Calculated properties

Q: What does r²SCAN give for lithium iridium germanide (Li₆Ir₂Ge) (#166)?
A: The ΔHf is -0.29 eV/atom.

Task: estimate the r²SCAN+rVV10 result for cesium rubidium lithium iodide (CsRbLiI₃) (#63).
Answer: hole effective mass along the c axis 0.39 mₑ and a-axis hole effective mass 20 mₑ